RPBE//rev-vdW-DF2 run on step in which adsorbed CHNC(CH₃)NC and adsorbed O react to give adsorbed CNC(CH₃)NC and adsorbed OH on Ru(0001) (remark: not checked against measurements) finished: reaction energy for separately adsorbed reactants and products = 0.30 eV
DD-r2SCAN run on alpha-aluminum(III) oxide, O interstitial next to H at an interstitial site, most stable geometry for each charge state (remark: not checked against measurements) finished: relaxation volume in charge state -1 with the Fermi level at the valence band maximum = 12.3 Å3, relaxation volume in charge state -1 with the Fermi level at the conduction band minimum = 4.3 Å3, sensitivity of the defect formation energy to biaxial tensile strain in the (001) plane, charge state -1, electron chemical potential at the VBM = -361 meV/%, dE_f/dε for uniaxial stress ∥ [100] (ε > 0 in tension, q = -1, EF = E_VBM, min. over orientations) = -223 meV/%, maximum strain derivative of the defect formation energy over orientations, uniaxial tension along [100], charge state -1, Fermi level at the VBM = -79 meV/%
LAK on r2SCAN geometries run on low-density amorphous structure of InGaZnO₄ at 4.75 grams per cubic centimetre, O atom (bonded to 1 In, 1 Ga and 1 Zn; 2.43 Å from the defect) at an O vacancy holding one H (charge -1; as H on metal; the missing O was bonded to 2 In, 1 Ga and 1 Zn; nearest metals Zn at 2.1 Å, Ga at 2.2 Å, In at 2.6 Å, Ga at 3.2 Å and In at 3.2 Å) (remark: such values missed their lab check; a learned potential made the glass; it may ionize in a larger cell; metals trap two of the electrons, and in HSE06 such forms are almost never as stable as charge +1; includes a lasting rearrangement of the glass) finished: C_Q(¹⁷O) = 4.60 MHz
B2GP-PLYP-D3(BJ)//ωB97X-D3(BJ) run on gas-phase ion-pair formation e⁻ + Ge(OH)(acac) → Ge(acac)⁺ + OH⁻ + e⁻, acac: acetylacetonato (remark: not checked against measurements) finished: thermodynamic energy threshold E_thr at 0 K = 8.09 eV
r2SCAN+rVV10 run on substrate-free ZrO₂ film 8 cation layers thick, cut parallel to the (100) plane of the tetragonal P42/nmc crystal, indexing cell: 3.6 × 3.6 × 5.2 Å, adsorbates: none (remark: not checked against measurements; the film left that phase as it relaxed, and what it became depends on the search; the k-mesh can miss a band edge) finished: VBM depth below the mean vacuum level of the two faces = 6.00 eV, EA (average of both surfaces) = 1.98 eV, computed energy band gap (counting any surface states) = 4.0 eV
transition-state theory on rev-vdW-DF2//r2SCAN+rVV10 run on H-covered Si(001)-(2×1) with unrebonded SB step edges, apart from the reacting sites, reaction SiHCl3(g) → SiHCl2* + Cl* (dissociative adsorption) at two neighbouring atoms of a step's edge (bare Si and bare Si), lateral cell area of 4.73 nm² (remark: r2SCAN+rVV10 missed its lab check on barriers; a higher saddle may lie on the way; a spin crossing wasn't calculated) finished: lg(k/s⁻¹), adsorbed state → TS, at 800 °C = 10.1, lg(k/s⁻¹), adsorbed state → TS, at 1000 °C = 10.4
DFT-HSE06 run on wurtzite aluminium nitride, Ir atom occupying an Al lattice site, using elemental reference phases for the atomic chemical potentials (remark: a hybrid suits this metal reservoir poorly; not checked against measurements) finished: formation energy for EF in the middle of the band gap = 7.47 eV, stable charge state q at midgap EF = 0.00 e, defect formation energy of the +2 charge state for EF at the valence band edge = 3.64 eV, defect formation energy of the +1 charge state for EF at the valence band edge = 5.20 eV, defect formation energy of the 0 charge state for EF at the valence band edge = 7.47 eV, defect formation energy of the -1 charge state for EF at the valence band edge = 10.66 eV
DFT-HSE06 run on wurtzite zinc monoxide, Rh atom occupying a Zn lattice site, spin-polarized, total moment 1 μB at charge state +2 and 2 μB at charge state +1 (remark: such energies were too low in their lab check) finished: vertical emission energy for recombination of a conduction band electron with the defect in charge state +2 = 0.73 eV, vertical hole photoionization energy of the defect in charge state +2 = 1.81 eV